DFT results

LC-ωPBE-D3(BJ)/SMD//B3LYP-D4 with no outer waters run on aqueous conversion of [Ce(C3H6NO3)(H2O)6]²⁺ (capped square antiprismatic, doublet, ligand bound by 1 alcohol OH, 1 amine N and 1 carboxyl O, protonated at coordinated alcohol O) to [Ce(C3H6NO3)(H2O)7]²⁺ (tricapped trigonal prismatic, doublet, ligand bound by 1 amine N and 1 carboxyl O, protonated at alcohol O), balanced by liquid water; ligand, in any protonation state: L-serinate (remark: not checked against measurements) finished: standard free energy change ΔG° at 25 °C = 28.1 kJ mol⁻¹
r²SCAN on r²SCAN+rVV10 geometries run on bare Ru(0001), surface Ru atom (bonded to 9 Ru, and to Hf of the adsorbate; 0.1 Å below the adsorbate-free surface's top heavy atom) beside intact adsorbed Hf(OtBu)4, coverage 0.63 per nm² finished: Bader atomic charge q(Ru) in the electronic ground state = -0.37 e, Bader charge of Ru with the core hole (hole charge included) = -0.63 e
HSE06 on r²SCAN geometries run on amorphous phase of In-Ga-Zn-O with 2:3:1 cation stoichiometry, Ga atom (bonded to 4 O; to 5 O without the defect; 3.01 Å from the defect) at interstitial H (charge -1; as H on metal; nearest metals Ga at 1.9 Å, In at 1.9 Å, Ga at 3.0 Å, Ga at 3.2 Å and Ga at 3.3 Å) (remark: such values missed their lab check; a learned potential made the glass; usually not the lowest form at this charge) finished: quadrupole interaction constant C_Q of the ⁷¹Ga nucleus = -7.8 MHz
rev-vdW-DF2 with HSE06 band edges run on rhombohedral LaAlO3, rhodium on the lanthanum site (RhLa), with the pure elements as reservoirs (remark: not checked against measurements) finished: formation energy ΔEf with the Fermi level at the center of the bandgap = 9.87 eV, thermodynamically stable charge state at EF = E_VBM + Eg/2 = -1 e